| formula | symmetry | functional | compression modulus [GPa] |
|---|---|---|---|
| LiHfIrSi | F-43m | GGA-PBEsol | 176 |